clean (110) AlAs, reaction Sb2(g) → Sb2* (adsorption of a growth species), cell area 1.36 nm² by r²SCAN+rVV10 => change in the cell's outward dipole (with the molecule adsorbed, from the slab before adsorption) 0.06 e Å